Computed values

Si2H6(a) → SiH3SiH2(a) + H(a) on the Mo(110) surface with a preadsorbed fluorine density of 10.7 atoms/nm², supercell area of 1.12 nm² by optB88-vdW//rev-vdW-DF2 (remark: the same calculation in rev-vdW-DF2 missed its lab check on clean surfaces' barriers; the layer has a lower arrangement that the search missed; any barrier to entering the layer is left out) → E_TS relative to the gas-phase reactant -0.58 eV